Computed values

Q: What does HISS give for an N dangling bond (backed by two Si) near the interface of SiO2 on Si3N4 (model 2) (depth in a-Si3N4 = 0.9 Å, relative to interface 2) (remark: one site in one model; one charge is only metastable; the glass itself may hold the carrier; the defect moves or rebonds away from this site; the same calculation in HSE06 missed its lab check)?
A: The transition level above valence band of amorphous Si3N4 (+1/0) is -0.03 eV.